Calculated properties

| Formula | System | Functional | Remark | Activation barrier relative to the adsorbed reactant [eV] |
|---|---|---|---|---|
| CHOH* → HCO* + H* on Ir(111) | - | rev-vdW-DF2 | this method missed its lab check | 0.39 |
| NH_ads → H_ads + N_ads on tetragonal-phase MoSi2(112), Si-terminated | - | optB88-vdW//rev-vdW-DF2 | the same calculation in rev-vdW-DF2 missed its lab check | 1.31 |
| the reaction CCCC* → 2 C2* on Si-terminated TaSi2(10-12) | - | r2SCAN+rVV10//rev-vdW-DF2 | the same calculation in rev-vdW-DF2 missed its lab check | 1.54 |
| the reaction CNH* → CN* + H* on Ru(10-15) | - | optB88-vdW//rev-vdW-DF2 | the same calculation in rev-vdW-DF2 missed its lab check | 1.14 |
| dissociation of adsorbed CH3CH(CH3)NC(CH3)N into adsorbed CH3C(CH3)NC(CH3)N and H on the Al/Ni-terminated NiAl(110) surface | - | rev-vdW-DF2 | this method missed its lab check | 1.01 |
| fragmentation of surface-bound Mo(NH3)(PF3) into surface-bound Mo(PF3) and NH3 on the (001) face of beta-Mo2N terminated by molybdenum and nitrogen | - | optB88-vdW//rev-vdW-DF2 | the same calculation in rev-vdW-DF2 missed its lab check | 0.42 |
| the reaction Mo((CH3)3CN)2(N(CH3)2)2* → Mo(CH3C(CH2)(CH3)N)((CH3)3CN)(N(CH3)2)2* + H* on Mo(110) precovered with 9.1 NH per nm² | 1.75 nm² cell | r2SCAN+rVV10//rev-vdW-DF2 | the same calculation in rev-vdW-DF2 missed its lab check on clean surfaces' barriers; it may split as it lands; the layer rearranges into a higher form than its reference, and a lower one may exist; getting through the layer probably has a higher barrier | 0.04 |
| elementary step cyclo[CCCH2CH2CHCHCH2CH]* → cyclo[CCCH2CH2CCHCH2CH]* + H* on the Rh(211) surface | - | optB88-vdW//rev-vdW-DF2 | the same calculation in rev-vdW-DF2 missed its lab check | 0.84 |